DFT results

[DFT (r2SCAN)] Al3YN4 (Cm, #8): computed bandgap energy = 3.0 eV
[r²SCAN+rVV10] Hg4MgS5 (I-4m2, #119): bulk modulus K = 62 GPa
[DFT (r2SCAN)] Cr3N2 (R-3c, #167), (01-12) surface: surface energy σ = 1.7 J/m²
[DFT (r2SCAN)] CsTlPb (Imma): formation enthalpy = -0.2 eV/atom